Calculated properties

Compound	Symmetry	Functional	Heat of formation [eV/atom]
ZrRuO₄	#109	r2SCAN	-2.35
AlRuO3	P2/c	r2SCAN	-2.06
Ni₂Si₃P	#224	r2SCAN	-0.23
MnTiN	#123	r2SCAN	-1.23
InSnSiN₃	#62	r2SCAN+rVV10	-0.48
Li₂PtCu	#225	r2SCAN	-0.30
ZnFeO₂	#33	r2SCAN+U	-1.53
BiGaTiS5	P21/c	r2SCAN+rVV10	-0.87